Simulation summary

Within DFT-r2SCAN, BiTaMg (#129) (same cell size and shape as MgHfBi) is found to have an average DOS within approximately ±0.2 eV of the Fermi level of 0.679 states/eV per atom, an elastic stiffness c11 of 67.05 GPa, an elastic stiffness c12 of 92.11 GPa, an elastic stiffness c13 of 26.74 GPa, an elastic stiffness c33 of 61.78 GPa and an elastic stiffness c44 of 20.48 GPa.
Within MACE-MPA-0 (machine-learned potential), LaMnCuP2 (F222) (remark: without LO-TO splitting) is found to have a highest Γ-point phonon frequency of 293 cm^-1.